Computed values

ScRbSiSe<sub>4</sub> (P2<sub>1</sub>/m) was studied in r2SCAN+rVV10, where its mean Bader effective charge Q<sub>B</sub> of Rb equals 0.83 e, its mean Bader effective charge Q<sub>B</sub> of Sc equals 1.82 e, its mean Bader effective charge Q<sub>B</sub> of Si equals 2.29 e and its mean Bader effective charge Q<sub>B</sub> of Se equals -1.23 e.

Within r2SCAN+rVV10, LaCaN (P4/nmm) is found to have a small-sphere absorption in water over the 400–700 nm range of 25 μm²/μm³ and a small-sphere absorption in water over the 700–1350 nm range of 17 μm²/μm³.

Within DFT-r2SCAN, Ni8Ge (I4/mmm) is found to have a compression modulus of 211 GPa.

Zn<sub>2</sub>O<sub>5</sub>S (C2/m) was studied in DFT-r2SCAN, where its occupation n_3d per Zn atom equals 9.9, its band center ε_3d − E<sub>VBM</sub> of occupied Zn states equals -4.24 eV, its occupation n_3p per S atom equals 1.2, its band center ε_3p − E<sub>VBM</sub> of occupied S states equals -6.72 eV, its occupation n_2p per O atom equals 5.1 and its band center ε_2p − E<sub>VBM</sub> of occupied O states equals -3.29 eV.